Calculated properties

compound; symmetry; system; method; remark; result
H-passivated Si(100)-2×1 surface made up of H–Si–Si–H dimers; -; band of the Si-H stretch of SiH bonded to three Si (8 modes per cell), slab model with a cell area of 1.2 nm²; rev-vdW-DF2; not checked against measurements; IR band intensity per simulation cell (electric field along the surface normal) 140 km/mol
NH3_ad → NH2_ad + H_ad on δ-Ni2Si (100) (Ni-terminated, axes b < a < c); -; -; harmonic transition-state theory on RPBE//rev-vdW-DF2; -; "log10(k_f/s⁻¹) at 200 °C -4.0; log10(k_f/s⁻¹) at 300 °C -1.2; log10(k_f/s⁻¹) at 400 °C 0.7; log10 of the backward rate constant in site⁻¹ s⁻¹ at 300 °C and unit coverages 1.6; log10 of the reactive sticking coefficient at 300 °C -10.0"
gas-phase DEA reaction MoBr(CO) + e⁻ → Mo(CO)⁻ + Br; -; -; r²SCAN-D4//ωB97X-D3(BJ); "not checked against measurements; a ground state's spin is unsure"; thermodynamic threshold energy at 0 K 3.46 eV
AlH(CH3)2* + TaCl5* → AlH(CH3)2Cl* + TaCl4* step on the (110) surface of Al3Ta with Al termination; -; -; rev-vdW-DF2; "this method puts whole depositions too far uphill; the program warned about an electronic state"; energy of reaction with all species adsorbed separately -0.79 eV
amorphous Al2O3 with 7.2 OH/nm²; -; reaction O-H* + Zr(NMe2)4 → O-Zr(NMe2)3* + HNMe2 (Zr(NMe2)4 = tetrakis(dimethylamido)zirconium), 1.11 nm² periodic slab model; r²SCAN+rVV10; "crowded by its periodic images; one patch of a glass that a learned potential made; the slab has a lower form"; "H–N separation at the saddle point for the bond that forms 1.41 Å; Zr–O separation at the saddle point for the bond that forms 2.76 Å; d_TS(O–H) of the bond cleaved in the reaction 1.12 Å; d_TS(Zr–N) of the bond cleaved in the reaction 2.25 Å; lower bound on ν_imag of the transition state 545 cm^-1; zero-point vibrational energy (ZPVE) correction to the transition-state energy vs separated reactants 0.13 eV"
gaseous Pt(CO)2(SMe2)⁻; -; doublet, anion of: dicarbonyl(dimethyl sulfide)platinum; ωB97X-D3(BJ); -; zero-point energy correction 2.520 eV
the aqueous cleavage of the Si-Si bond of Si(SiH3)2(OH)-SiH3 (a cluster model of silicon) by HF; -; 6 further explicit waters, etchant at 1 mol/L, associative path; PBE0-D3(BJ)/SMD//B3LYP-D4; "this method missed its lab check; the change with temperature is unreliable"; log₁₀(k_TST/s⁻¹) per bond (80 °C, [etchant] = 1 M) -3.4
cyclo[CCHCHCHCH]* → CHCHCHCHC* on Ru(10-15); -; -; RPBE//rev-vdW-DF2; -; activation barrier relative to the adsorbed reactant 0.78 eV
aluminum (111) surface, bare before adsorption, with 10.9 × 10¹⁴ N atoms/cm² adsorbed; -; reaction NH3(g) → N(surface) + 3/2 H2(g), in-plane supercell area: 0.83 nm2; RPBE//r²SCAN+rVV10; "r2SCAN+rVV10 missed its lab check; a rebuilt layer, which a real surface needn't reach"; mean reaction energy between zero coverage and this coverage -0.49 eV
a-SiCN:H with 39 at.% H (modeled as Si36N22C28H54); -; reaction Si-CH3 + NH3 → Si-NH2 + CH4 of one molecule with one Si-CH3 bond, transition-state structure for one Si–C bond (initially 1.87 Å) chosen for its low-lying TS, where the attacked Si has 2 N and 2 C neighbors and the leaving C has 3 H and 1 Si, at 109°, 110° and 114° to the bond; r²SCAN+rVV10; the glass is a bond-switching model; "Bader effective charge of the Si being attacked 2.88 e; Bader charge of the leaving carbon -0.47 e; QTAIM charge of the molecule's N atom -1.52 e; Bader charge q(H) of the transferred atom 0.49 e"
the gas-phase dissociative ionization e⁻ + CH2=CMeCOOMe → CH3C(CH2)C(O)OCH2⁺ + H + 2 e⁻; -; parent molecule: methyl methacrylate; B2GP-PLYP-D3(BJ)//ωB97X-D3(BJ); this method's mean absolute error is over its lab check's limit; thermodynamic threshold energy at 0 K 11.09 eV
polar orthorhombic (Pca21) Hf0.5Zr0.5O2 with Ga on 6.25% of the cation sites and compensating vacancies on 1.56% of the O sites; -; (111) film at 0% biaxial strain, one quasi-random Hf15Zr15Ga2O63 cell, single domain, axis 1 the long one and 3 along the polarization as counted from fluorite; r2SCAN; not checked against measurements; "e33 -1.18 C m⁻²; e31 -1.85 C m⁻²; e32 -1.62 C m⁻²; e15 -0.31 C m⁻²; e24 0.87 C m⁻²"
isolated neutral Kr–Ta atom pair; -; ΔE = E_pair − ΣE_atom, lowest electronic state identified; scalar-relativistic MP2; "not checked against measurements; lacks spin-orbit coupling, which matters here"; "pair interaction energy at an interatomic distance of 1.1 Å 141.6 eV; pair interaction energy at an interatomic distance of 1.2 Å 93.97 eV; pair interaction energy at an interatomic distance of 1.3 Å 62.82 eV; pair interaction energy at an interatomic distance of 1.4 Å 42.53 eV; pair interaction energy at an interatomic distance of 1.5 Å 28.77 eV; pair interaction energy at an interatomic distance of 1.6 Å 19.52 eV"
L12 NbRu3; -; (111) single crystal, transport along [10-1], fully diffuse surface scattering (p = 0); r²SCAN + a Boltzmann size-effect model; "not checked against measurements; its bulk resistivity comes from a calculation that missed its lab check"; "ρ_film (5 nm, 295 K) 18.1 μΩ cm; ρ_film (10 nm, 295 K) 15.4 μΩ cm; ρ_film (20 nm, 295 K) 14.1 μΩ cm"
amorphous In-Ga-Zn oxide (In:Ga:Zn = 1:2:1); -; "O atom (bonded to 1 In and 2 Ga; 3.41 Å from the defect) at interstitial H (charge +1; as a hydroxyl; nearest metals Ga at 2.4 Å, In at 2.6 Å, In at 2.7 Å, In at 2.9 Å and In at 3.0 Å)"; r2SCAN; "such values missed their lab check; a learned potential made the glass; the sign means little, as η is near 1"; "¹⁷O quadrupolar coupling constant C_Q 3.05 MHz; EFG asymmetry parameter η 0.93"
low-density a-InGaZnO4 model with ρ = 4.75 g·cm⁻³; -; "nearest metal to an H on metal at an O vacancy holding one H (charge -1; with two electrons trapped on metals)"; LAK ΔSCF on r²SCAN geometries; "not checked against measurements; a learned potential made the glass; without the cell's charged background, about 0.2 eV higher per unit of positive charge; some sites may ionize in a larger cell; some sites aren't minima in HSE06; most sites are probably less stable than at charge +1"; "In 3d XPS binding-energy shift from the element's average in the defect-free film (mean over 4 In-occupied sites) 0.09 eV; minimum In 3d core-level binding-energy shift over 4 In sites (relative to the In mean in the defect-free film) -0.40 eV; XPS binding-energy shift of In 3d from the indium average in the defect-free film (highest value among 4 sites where the probed atom is In) 0.36 eV"
dried a-SiO2 slab with a free OH coverage of 1.4 nm⁻² and strained Si exposed at the surface; -; C atom (bonded to 3 H and O) of intact adsorbed MeOH, adsorbate coverage of 0.69 per nm²; PBEsol ΔSCF on r²SCAN+rVV10 geometries; "its lab check passed, but had no case like this; one small patch, and a learned potential made the glass; the surface is metastable, as it has a lower form"; C 1s XPS binding energy referred to the vacuum level of the surface before adsorption and calibrated to a single measured peak 293.61 eV
monoclinic hafnia; P21/c, No. 14; N–Ba defect pair (N_O–Ba_Hf), charge -1, at a 3-fold site of O, C1 symmetry, local vibrational mode: the only one, mainly a stretch of O-N; RPBE at r²SCAN's lattice; its lab check passed, but had no case like this; harmonic vibrational wavenumber 879 cm^-1
Pt adatom on a freestanding 1T-phase SnS2 monolayer; -; -; rev-vdW-DF2; not checked against measurements; E^f[D^0] with fcc Pt as the Pt reservoir 0.80 eV
W-site Si at the commensurate tetragonal WSi2(110)/TiN(111) heterointerface, N-terminated on the TiN side; -; one antisite in an interface area of 0.71 nm², surface-cell ratio 4:9, relative rotation 0.2°, mismatch accommodated in TiN (1.2%, 0.4%); r2SCAN; "not checked against measurements; an idealized interface, with no sites tried inside the TiN"; ΔE_seg^s, bulk WSi2 substitutional site → WSi2 fracture surface, antisite atom (negative if segregation is favored) -7.63 eV
amorphous phase of In-Ga-Zn-O with 3:1:2 cation stoichiometry; -; "Ga atom (with a share of the trapped electrons; neighbours O at 1.88, 1.88 and 1.94 Å; nearest metal In at 2.84 Å; 1.5 Å from the defect) at an O vacancy (charge 0; the missing O was bonded to 2 In and 1 Ga; nearest metals Ga at 1.5 Å, In at 1.8 Å, In at 2.5 Å, Ga at 3.4 Å and Zn at 3.5 Å)"; HSE06 on r²SCAN geometries; "such values missed their lab check; a learned potential made the glass"; "⁷¹Ga quadrupole coupling constant (C_Q) -9.9 MHz; EFG asymmetry parameter η 0.37"
amorphous Al2SiO5; -; reaction Si-O + NH3 → Si-NH2 + H-O of one molecule with one Si-O bond, mean over 3 typical bonds; r²SCAN on r²SCAN+rVV10 geometries; "the same calculation in r2SCAN+rVV10 missed its lab check on reaction energies; a learned potential made the glass; the search is unsure in glasses with a metal; at some sites the attacked bond doesn't fully break"; ΔE_r with respect to the isolated gas molecule and the empty glass host (exothermic if < 0) 1.50 eV
amorphous Si3N4 with 4.3×10¹⁴ cm⁻² NH2 and 4.3×10¹⁴ cm⁻² NH; -; reaction B2H6 → B2H6* (in which its B-H bond parts), 1.16 nm² periodic slab model; HSE06-D3(BJ)//r²SCAN+rVV10; "not checked against measurements; its edge-sharing tetrahedra may be unusually reactive; one patch of a glass that a learned potential made; other bonds change too; the slab has a lower form"; E(adsorbed products) − E(separated reactants) -1.04 eV
amorphous In-Ga-Zn oxide (In:Ga:Zn = 1:3:6); -; "Zn atom (neighbours O at 1.89, 1.96 and 1.97 Å; nearest metal Zn at 2.58 Å; 1.96 Å from the defect) at an O vacancy holding one H (charge 0; as H on metal; the missing O was bonded to 4 Zn; nearest metals Zn at 2.0 Å, Zn at 2.0 Å, Zn at 2.0 Å, Zn at 2.2 Å and Zn at 3.2 Å)"; HSE06 on r²SCAN geometries; "a learned potential made the glass; it may ionize in a larger cell; this form is never the stable one in HSE06"; "integrated s spin density within the atom's PAW sphere 0.063 electrons; α minus β p-electron population in the atom's PAW sphere 0.056 electrons; d spin density integrated over the atom's PAW sphere 0.010 electrons"